zinc-blende gallium(III) arsenide in F-43m, O–vacancy defect pair (O<sub>As</sub>–v<sub>Ga</sub>), charge 0, spin 1, about Cs symmetry, nucleus: As with 3 Ga at 2.44 to 2.47 Å, 3.61 Å from the atom with the most spin; r2SCAN on HSE06 geometries; quadrupole coupling eQVzz/h of ⁷⁵As: 61.2 MHz; net spin on the atom (in its Voronoi cell): 0.331 electrons